Computed values

With GGA-PBEsol, we obtain for Ni2AgCuIn2 [P3m1] (-3% biaxial strain in the (11-20) plane) a volume of 14.4 Å³ per atom.
Calculations on Nb5Ge [Cmmm] with GGA-PBEsol yield a volume of 17.0 Å³ per atom.
With r2SCAN-L, we obtain for monoclinic MgCd2SeTe2 [Cm] a volume of 32.4 Å³ per atom.
Calculations on orthorhombic Ga5Sb3Se3 [Pmm2] with PET-MAD-S 1.6 (machine-learned potential) yield a volume of 28.2 Å³ per atom.
Calculations on monoclinic ordered CuLuS0.5Te1.5 [C2] with r²SCAN yield a volume of 24.9 Å³ per atom.
Calculations on tetragonal Ca2ZnSn [P4/mmm] with HSE12s yield a volume of 27.3 Å³ per atom.
With GGA-PBEsol, we obtain for Ba6S5Te [C2/m] a volume of 33.3 Å³ per atom.
Calculations on 1T-HfSe2 [P-3m1] with rVV10 yield a volume of 25.8 Å³ per atom.
With r2SCAN+rVV10, we obtain for orthorhombic ordered Ge0.5Sn0.5O2 [Cmmm] a volume of 10.6 Å³ per atom.
Calculations on monoclinic Rb4HCl2Br [P2/m] (uniaxial [100] strain of -1%) with GGA-PBEsol yield a volume of 34.7 Å³ per atom.
Calculations on orthorhombic Mg2CdSe2Te [Cmc21] with PET-MAD-S 1.6 (machine-learned potential) yield a volume of 29.3 Å³ per atom.
Calculations on NbW3Si8 [Pmmm] with MS-PBEl yield a volume of 13.7 Å³ per atom.
With OFR2, we obtain for tetragonal ordered MgTe0.5Se0.5 [P-4m2] a volume of 29.1 Å³ per atom.
Calculations on hexagonal Re2MoS4Se2 [P-6m2] with HSE06+D3(BJ) (remark: doubtful) yield a volume of 18.2 Å³ per atom.
Calculations on orthorhombic La2S2Te [Immm] with GGA-PBEsol yield a volume of 34.8 Å³ per atom.
Calculations on In2Ga2PAs3 [R3m] with GGA-PBEsol yield a volume of 24.7 Å³ per atom.